[rVV10] ZrSn3Se8 in P2/m (remark: doubtful: it relaxed to a cell whose proportions differ from the given one's by over 8%): volume = 27.0 Å³ per atom
[DFT (r2SCAN)] ScS (scandium monosulfide) in P6_3/mmc, (10-10) surface, thickness t = 9.2 Å: density of states within about 0.2 eV of the Fermi level = 0.617 states/eV per atom
[DFT (r2SCAN)] PtNi5Se8 in I-4m2, neutral Ni vacancy (6-fold site), 28-atom cell: mean outward shift of the defect site's first shell of neighbours = -0.013 Å, largest shift of a host atom = 0.072 Å
[hybrid DFT (HSE06)] LaPd4P2 in P4_2/mnm, P-site Te (TeP), sublattice concentration 1/8: density of states within about 0.4 eV of the Fermi level = 0.426 states/eV per atom
[DFT (r2SCAN)] Rb6TaNbSe6Te2 in Cm: hole mass (harmonic mean over directions) = 1.286 m_e, energy of mixing from Rb3NbSe3Te and Rb3TaSe3Te in the Cmc21 structure = 0.006 meV/atom
[DFT (r2SCAN)] CrZn8 in I4/mmm: calculated band gap = 0.00 eV
[hybrid DFT (HSE06)] PbCl2-type calcium fluoride, Ca-site Pb (PbCa), sublattice concentration 1/8 (remark: doubtful: it includes the strain energy of another functional's geometry): substitution energy = 5.17 eV
[DFT-LDA] ordered PbSe0.6Te0.4 in Immm, neutral Pb-on-Se antisite (PbSe) (site 1 of 2), periodic cell with 30 atoms: calculated gap between filled and empty levels = 0.000 eV